Calculated properties

PdAs$_{2}$Te$_{2}$ in R$\bar{3}$m, #166, spin-orbit: if heavy by Eliashberg theory (on r2SCAN's linear response, with PBEsol's spin-orbit correction) → coherence length without defects in r2SCAN, with any correction for spin-orbit coupling 103 nm, spread of the superconducting gap over the Fermi surface in r2SCAN, with any correction for spin-orbit coupling 29 %, product of λ and the phonons' mean square energy in r2SCAN, with any correction for spin-orbit coupling 130 meV²
TiP-type HfAs in P63/mmc by DFT (r2SCAN) → resistivity at 300 K 37 μΩ cm